Q: What does r²SCAN give for an O atom (bonded to 3 In; 3.26 Å from the defect) at an O vacancy holding one H (charge +1; as H on metal; the missing O was bonded to 3 In; nearest metals In at 2.0 Å, In at 2.3 Å, In at 2.3 Å, Zn at 3.0 Å and In at 3.4 Å) in amorphous In-Zn mixed oxide with a molar In-to-Zn ratio of 5:1 (remark: such values missed their lab check; a learned potential made the glass)?
A: The electric quadrupole coupling constant C_Q of the O-17 nucleus is 4.64 MHz and the electric-field-gradient (EFG) asymmetry η is 0.50.